ZrO2 (zirconium(IV) oxide) [P4_2/nmc], free holes by PBEsol on HSE06 bands with spin–orbit coupling (remark: The mobility isn't shown to be converged with the carriers' mesh of wavevectors; At their thermal speed the carriers would travel less than 0.5 nm between collisions, so transport in bands, which the calculation assumes, doesn't hold) -> conductivity mass at 300 K (a) 3.7 m_e, conductivity mass at 300 K (c) 1.0 m_e
chalcopyrite CuBSe2 [I-42d], holes by PBEsol on HSE06 bands with spin–orbit coupling -> conductivity mass at 300 K (a) 0.57 m_e, conductivity mass at 300 K (c) 0.37 m_e
chalcopyrite copper aluminium disulphide, free holes by PBEsol on HSE06 bands with spin–orbit coupling -> conductivity mass at 300 K (a) 1.7 m_e, conductivity mass at 300 K (c) 0.88 m_e
CuAu-ordered Ga2AsP [P-4m2], free carriers (electrons) by PBEsol on HSE06 bands -> conductivity mass at 300 K (a) 0.48 m_e, conductivity mass at 300 K (c) 0.24 m_e
ferroelectric lithium metatantalate [R3c], free carriers (electrons) by PBEsol on HSE06 bands with spin–orbit coupling -> conductivity mass at 300 K (a) 2.3 m_e, conductivity mass at 300 K (c) 0.95 m_e
TeO3 [R-3c], holes by PBEsol on HSE06 bands (remark: At their thermal speed the carriers would travel less than 0.5 nm between collisions, so transport in bands, which the calculation assumes, doesn't hold) -> conductivity mass at 300 K (a) 4.2 m_e, conductivity mass at 300 K (c) 2.5 m_e
low quartz (silicon(IV) oxide), free holes by PBEsol on HSE06 bands with spin–orbit coupling (remark: At their thermal speed the carriers would travel less than 0.5 nm between collisions, so transport in bands, which the calculation assumes, doesn't hold) -> conductivity mass at 300 K (a) 9.1 m_e, conductivity mass at 300 K (c) 2.3 m_e
chalcopyrite silver thioaluminate [I-42d], free holes by PBEsol on HSE06 bands with spin–orbit coupling (remark: At their thermal speed the carriers would travel less than 0.5 nm between collisions, so transport in bands, which the calculation assumes, doesn't hold) -> conductivity mass at 300 K (a) 1.7 m_e, conductivity mass at 300 K (c) 2.9 m_e